DFT results

At the r2SCAN meta-GGA level, an O atom (bonded to 1 Ga and 2 Zn; 3.23 Å from the defect) at an O vacancy (charge +2; the missing O was bonded to 1 In, 1 Ga and 1 Zn; nearest metals Ga at 1.8 Å, Zn at 1.8 Å, In at 2.2 Å, Zn at 2.8 Å and Zn at 3.3 Å) in low-density amorphous InGaZnO4 (5.53 g/cm³) (remark: not checked against measurements; a learned potential made the glass; without the cell's charged background, about 0.2 eV higher per unit of positive charge; with the core hole its sign may differ) shows an initial-state O 1s binding-energy shift (relative to its element's mean in the defect-free film) of -0.34 eV and an initial-state O 1s binding-energy shift (relative to the same atom without the defect) of -0.16 eV.
At the r2SCAN meta-GGA level, substitutional germanium on the aluminum site (Ge_{Al}) in alpha-alumina (charge state -1) shows a displacement of Ge from the lattice site of 0.27 Å.